We ran HSE06 on near-interfacial V_O defect with one N atom added, a-Al2O3 on a-In3GaZn2O8 (depth in a-In3GaZn2O8 = 6.7 Å, relative to interface 2) (remark: one site in one model; the defect moves or rebonds away from this site; a lower structure may be missing; includes a wider rearrangement of the stack; an unsure charge correction; not checked against measurements) and found that its energy of reaction for passivation, atoms referenced to N2 molecules, Fermi energy at midgap of a-In3GaZn2O8 (negative = exothermic) is 2.63 eV and its defect passivation energy using NH3 precursor, 3/2 H2 released, mid-gap Fermi level of amorphous In3GaZn2O8 (negative = energy released) is 3.74 eV.
We ran HISS on near-interfacial V_O defect with one N atom added, a-SiO2 on a-InGaZnO4 (depth in a-SiO2 = 0.3 Å, relative to interface 1) (remark: one site in one model; a nearby site is lower; a lower state of another sort isn't counted; includes a wider rearrangement of the stack; not checked against measurements) and found that its energy of reaction for passivation, atoms referenced to N2 molecules, Fermi energy at midgap of a-InGaZnO4 (negative = exothermic) is 1.24 eV and its defect passivation energy using NH3 precursor, 3/2 H2 released, mid-gap Fermi level of amorphous InGaZnO4 (negative = energy released) is 2.47 eV.
When an O vacancy with added N near the interface of amorphous HfO2 on amorphous In3GaZn2O8 (2.9 Å into the amorphous In3GaZn2O8 from interface 1) is calculated with r²SCAN (remark: one site in one model; includes a wider rearrangement of the stack; a lower structure may be missing; not checked against measurements), the energy of reaction for passivation, atoms referenced to N2 molecules, Fermi energy at midgap of a-In3GaZn2O8 (negative = exothermic) is 3.19 eV and the defect passivation energy using NH3 precursor, 3/2 H2 released, mid-gap Fermi level of amorphous In3GaZn2O8 (negative = energy released) is 4.18 eV.
When an O vacancy with added N near the interface of amorphous Al2O3 on amorphous InGaZn4O7 (5.2 Å into the amorphous Al2O3 from interface 1) is calculated with r²SCAN (remark: one site in one model; a nearby site is lower; a lower state of another sort isn't counted; includes a wider rearrangement of the stack; a lower structure may be missing; not checked against measurements), the energy of reaction for passivation, atoms referenced to N2 molecules, Fermi energy at midgap of a-InGaZn4O7 (negative = exothermic) is 2.42 eV and the defect passivation energy using NH3 precursor, 3/2 H2 released, mid-gap Fermi level of amorphous InGaZn4O7 (negative = energy released) is 3.41 eV.